Simulation summary

Calculations on Tl9GdTe6 (space group #87) with r²SCAN+rVV10 yield an electron occupation of the 6s subshell per thallium atom of 1.8, a mean energy of the filled thallium 6s states measured from the valence band edge of -5.18 eV, an electron occupation of the 6p subshell per thallium atom of 1.2, an electron occupation of the 5d subshell per gadolinium atom of 1.8, an electron occupation of the 4f subshell per gadolinium atom of 7.1 and a mean energy of the filled gadolinium 4f states measured from the valence band edge of -5.67 eV.

Calculations on Mg2NiGa2 (space group #12) with DFT-r2SCAN yield an electron occupation of the 3d subshell per nickel atom of 9.0, a band center ε_3d − EF of occupied Ni states of -1.92 eV, an electron occupation of the 4s subshell per gallium atom of 1.4, a band center ε_4s − EF of occupied Ga states of -6.50 eV, an electron occupation of the 4p subshell per gallium atom of 2.9 and a band center ε_4p − EF of occupied Ga states of -2.92 eV.

With DFT-r2SCAN, we obtain for MgTi5Mn4 (space group #123) an electron occupation of the 3d subshell per titanium atom of 3.0, a band center ε_3d − EF of occupied Ti states of -1.76 eV, an electron occupation of the 3d subshell per manganese atom of 6.0 and a band center ε_3d − EF of occupied Mn states of -1.77 eV.

With r²SCAN+rVV10, we obtain for SrPbI4 (space group #10) an electron occupation of the 6s subshell per lead atom of 2.0, a mean energy of the filled lead 6s states measured from the valence band edge of -6.70 eV, an electron occupation of the 6p subshell per lead atom of 1.6, an electron occupation of the 5p subshell per iodine atom of 5.5 and a mean energy of the filled iodine 5p states measured from the valence band edge of -1.31 eV.

With r²SCAN+rVV10, we obtain for Cs2Rb3KBr6 (space group #12) an electron occupation of the 5p subshell per cesium atom of 6.0, a mean energy of the filled cesium 5p states measured from the valence band edge of -6.22 eV, an electron occupation of the 4p subshell per rubidium atom of 6.0, a mean energy of the filled rubidium 4p states measured from the valence band edge of -8.73 eV, an electron occupation of the 3p subshell per potassium atom of 6.0 and a mean energy of the filled potassium 3p states measured from the valence band edge of -11.63 eV.

Calculations on Rb2AgAsCl6 (space group Fm-3m) with r²SCAN+rVV10 yield an electron occupation of the 4p subshell per rubidium atom of 6.0, a mean energy of the filled rubidium 4p states measured from the valence band edge of -10.53 eV, an electron occupation of the 4d subshell per silver atom of 9.8, a mean energy of the filled silver 4d states measured from the valence band edge of -3.00 eV, an electron occupation of the 4s subshell per arsenic atom of 2.0 and a mean energy of the filled arsenic 4s states measured from the valence band edge of -10.16 eV.

With r²SCAN+rVV10, we obtain for AuSn2Sb (space group #160) an electron occupation of the 5d subshell per gold atom of 9.6, a band center ε_5d − EF of occupied Au states of -4.92 eV, an electron occupation of the 5s subshell per tin atom of 1.7, a band center ε_5s − EF of occupied Sn states of -6.86 eV, an electron occupation of the 5p subshell per tin atom of 2.4 and a band center ε_5p − EF of occupied Sn states of -3.45 eV.

With DFT-r2SCAN, we obtain for Y4Cu3Sb8 (space group #121) an electron occupation of the 4d subshell per yttrium atom of 2.2, a band center ε_4d − EF of occupied Y states of -2.77 eV, an electron occupation of the 3d subshell per copper atom of 9.7, a band center ε_3d − EF of occupied Cu states of -3.42 eV, an electron occupation of the 5s subshell per antimony atom of 1.6 and a band center ε_5s − EF of occupied Sb states of -9.57 eV.

With DFT-r2SCAN, we obtain for NiIr2Ge3 (space group #167) an electron occupation of the 4p subshell per germanium atom of 2.7 and a band center ε_4p − EF of occupied Ge states of -4.11 eV.

With DFT-r2SCAN, we obtain for TbRhZn (space group #62) an electron occupation of the 5d subshell per terbium atom of 2.2, a band center ε_5d − EF of occupied Tb states of -2.52 eV, an electron occupation of the 4d subshell per rhodium atom of 8.6, a band center ε_4d − EF of occupied Rh states of -2.39 eV, an electron occupation of the 3d subshell per zinc atom of 9.9 and a band center ε_3d − EF of occupied Zn states of -7.27 eV.

Calculations on AuGa (space group #62) with DFT-r2SCAN yield an electron occupation of the 5d subshell per gold atom of 9.5, a band center ε_5d − EF of occupied Au states of -5.50 eV, an electron occupation of the 4s subshell per gallium atom of 1.3, a band center ε_4s − EF of occupied Ga states of -6.60 eV, an electron occupation of the 4p subshell per gallium atom of 2.2 and a band center ε_4p − EF of occupied Ga states of -4.29 eV.

Calculations on C18H12B2O4 (space group #18) with r²SCAN+rVV10 yield an electron occupation of the 2p subshell per carbon atom of 2.8, a mean energy of the filled carbon 2p states measured from the valence band edge of -4.67 eV, an electron occupation of the 1s subshell per hydrogen atom of 0.7, a mean energy of the filled hydrogen 1s states measured from the valence band edge of -5.73 eV, an electron occupation of the 2p subshell per boron atom of 1.3 and a mean energy of the filled boron 2p states measured from the valence band edge of -5.43 eV.

With r²SCAN+U, we obtain for Ba2Co2ClF7 (space group #11) an electron occupation of the 2p subshell per fluorine atom of 5.8 and a mean energy of the filled fluorine 2p states measured from the valence band edge of -3.57 eV.

With r²SCAN+U, we obtain for Zn3Co2Al4O12 (space group #12) an electron occupation of the 3d subshell per zinc atom of 9.9, a mean energy of the filled zinc 3d states measured from the valence band edge of -4.02 eV, an electron occupation of the 3d subshell per cobalt atom of 7.2, a mean energy of the filled cobalt 3d states measured from the valence band edge of -1.54 eV, an electron occupation of the 3p subshell per aluminum atom of 0.6 and a mean energy of the filled aluminum 3p states measured from the valence band edge of -4.11 eV.

With DFT-r2SCAN, we obtain for Hf7ZrO16 (space group #1) an electron occupation of the 5d subshell per hafnium atom of 1.6, a mean energy of the filled hafnium 5d states measured from the valence band edge of -3.43 eV, an electron occupation of the 4d subshell per zirconium atom of 1.7, a mean energy of the filled zirconium 4d states measured from the valence band edge of -3.39 eV, an electron occupation of the 2p subshell per oxygen atom of 4.9 and a mean energy of the filled oxygen 2p states measured from the valence band edge of -2.39 eV.

With DFT-r2SCAN, we obtain for Sr2RhPtSn4 (space group #38) an electron occupation of the 5p subshell per tin atom of 2.9 and a band center ε_5p − EF of occupied Sn states of -2.91 eV.

Calculations on Ir2VGa (space group #139) with DFT-r2SCAN yield an electron occupation of the 5d subshell per iridium atom of 8.0, a band center ε_5d − EF of occupied Ir states of -3.45 eV, an electron occupation of the 3d subshell per vanadium atom of 3.8, a band center ε_3d − EF of occupied V states of -2.69 eV, an electron occupation of the 4s subshell per gallium atom of 1.2 and a band center ε_4s − EF of occupied Ga states of -8.09 eV.

With DFT-r2SCAN, we obtain for HfCo4In (space group #216) an electron occupation of the 5d subshell per hafnium atom of 3.3, a band center ε_5d − EF of occupied Hf states of -2.84 eV, an electron occupation of the 3d subshell per cobalt atom of 7.7, a band center ε_3d − EF of occupied Co states of -2.73 eV, an electron occupation of the 5s subshell per indium atom of 1.2 and a band center ε_5s − EF of occupied In states of -7.09 eV.

With r²SCAN+rVV10, we obtain for Cs2AcUS4 (space group P2/m) an electron occupation of the 5p subshell per cesium atom of 5.9, a mean energy of the filled cesium 5p states measured from the valence band edge of -10.17 eV, an electron occupation of the 6d subshell per actinium atom of 1.8, an electron occupation of the 5f subshell per actinium atom of 0.4, a mean energy of the filled actinium 5f states measured from the valence band edge of -3.37 eV and an electron occupation of the 6d subshell per uranium atom of 1.9.

Calculations on Ca2NiRhSi2 (space group #115) with DFT-r2SCAN yield an electron occupation of the 3d subshell per nickel atom of 8.9, a band center ε_3d − EF of occupied Ni states of -2.45 eV, an electron occupation of the 4d subshell per rhodium atom of 8.5, a band center ε_4d − EF of occupied Rh states of -3.42 eV, an electron occupation of the 3p subshell per silicon atom of 3.4 and a band center ε_3p − EF of occupied Si states of -3.10 eV.

With DFT-r2SCAN, we obtain for La3Rh2Cu2Si4 (space group #71) an electron occupation of the 5d subshell per lanthanum atom of 2.2, a band center ε_5d − EF of occupied La states of -2.45 eV, an electron occupation of the 4f subshell per lanthanum atom of 0.2, a band center ε_4f − EF of occupied La states of -2.00 eV, an electron occupation of the 4d subshell per rhodium atom of 8.3 and a band center ε_4d − EF of occupied Rh states of -3.28 eV.

Calculations on C26H32Cd2N6O12 (space group #2) with r²SCAN+rVV10 yield an electron occupation of the 2p subshell per carbon atom of 2.7, a mean energy of the filled carbon 2p states measured from the valence band edge of -4.47 eV, an electron occupation of the 2p subshell per oxygen atom of 4.9 and a mean energy of the filled oxygen 2p states measured from the valence band edge of -3.06 eV.

Calculations on C2H3CuO2 (space group #11) with r²SCAN+rVV10 yield an electron occupation of the 3d subshell per copper atom of 9.7, a mean energy of the filled copper 3d states measured from the valence band edge of -1.69 eV, an electron occupation of the 1s subshell per hydrogen atom of 0.6, a mean energy of the filled hydrogen 1s states measured from the valence band edge of -7.14 eV, an electron occupation of the 2p subshell per carbon atom of 2.5 and a mean energy of the filled carbon 2p states measured from the valence band edge of -7.42 eV.

Calculations on CrTiO3(OH) (space group #26) with r²SCAN+U yield an electron occupation of the 3d subshell per chromium atom of 4.0, a mean energy of the filled chromium 3d states measured from the valence band edge of -2.39 eV, an electron occupation of the 3d subshell per titanium atom of 1.9, a mean energy of the filled titanium 3d states measured from the valence band edge of -4.03 eV, an electron occupation of the 2p subshell per oxygen atom of 5.0 and a mean energy of the filled oxygen 2p states measured from the valence band edge of -3.63 eV.

Calculations on Hf3Pd4In2 (space group #164) with DFT-r2SCAN yield an electron occupation of the 5p subshell per indium atom of 2.5 and a band center ε_5p − EF of occupied In states of -3.08 eV.

With DFT-r2SCAN, we obtain for BaSn(OH)6 (space group P21/c) an electron occupation of the 5p subshell per barium atom of 5.9, a mean energy of the filled barium 5p states measured from the valence band edge of -9.62 eV, an electron occupation of the 5s subshell per tin atom of 0.7, a mean energy of the filled tin 5s states measured from the valence band edge of -6.29 eV, an electron occupation of the 5p subshell per tin atom of 1.0 and a mean energy of the filled tin 5p states measured from the valence band edge of -3.66 eV.

With DFT-r2SCAN, we obtain for Ba3Cu2Sn4 (space group #12) an electron occupation of the 5p subshell per barium atom of 6.0, a band center ε_5p − EF of occupied Ba states of -13.71 eV, an electron occupation of the 3d subshell per copper atom of 9.8, a band center ε_3d − EF of occupied Cu states of -2.69 eV, an electron occupation of the 5s subshell per tin atom of 1.6 and a band center ε_5s − EF of occupied Sn states of -7.08 eV.

Calculations on RbCeMnS3 (space group #63) with r²SCAN+rVV10 yield an electron occupation of the 4p subshell per rubidium atom of 6.0, a mean energy of the filled rubidium 4p states measured from the valence band edge of -11.72 eV, an electron occupation of the 5d subshell per cerium atom of 1.8, an electron occupation of the 4f subshell per cerium atom of 1.2, a mean energy of the filled cerium 4f states measured from the valence band edge of -0.30 eV and an electron occupation of the 3d subshell per manganese atom of 5.3.

With DFT-r2SCAN, we obtain for Sr3IrZn3 (space group #12) an electron occupation of the 5d subshell per iridium atom of 8.8, a band center ε_5d − EF of occupied Ir states of -2.01 eV, an electron occupation of the 3d subshell per zinc atom of 10 and a band center ε_3d − EF of occupied Zn states of -7.27 eV.

Calculations on VRh3Zn2 (space group #65) with DFT-r2SCAN yield an electron occupation of the 3d subshell per vanadium atom of 3.7, a band center ε_3d − EF of occupied V states of -3.11 eV, an electron occupation of the 4d subshell per rhodium atom of 8.5, a band center ε_4d − EF of occupied Rh states of -3.06 eV, an electron occupation of the 3d subshell per zinc atom of 10 and a band center ε_3d − EF of occupied Zn states of -7.36 eV.

Calculations on LuCrB4 (space group #55) with DFT-r2SCAN yield an electron occupation of the 5d subshell per lutetium atom of 2.1, a band center ε_5d − EF of occupied Lu states of -4.39 eV, an electron occupation of the 4f subshell per lutetium atom of 14, a band center ε_4f − EF of occupied Lu states of -4.37 eV, an electron occupation of the 3d subshell per chromium atom of 5.0 and a band center ε_3d − EF of occupied Cr states of -2.70 eV.

Calculations on Ag3SnCl8 (space group #21) with r²SCAN+rVV10 yield an electron occupation of the 4d subshell per silver atom of 9.8, a band center ε_4d − EF of occupied Ag states of -2.52 eV, an electron occupation of the 5s subshell per tin atom of 1.1, a band center ε_5s − EF of occupied Sn states of -9.15 eV, an electron occupation of the 5p subshell per tin atom of 1.8 and an electron occupation of the 3p subshell per chlorine atom of 5.4.